Within r2SCAN+rVV10, a Ni_Pb center in B1 lead sulfide (1-in-16 replacement) is found to have a substitution energy of 1.6 eV.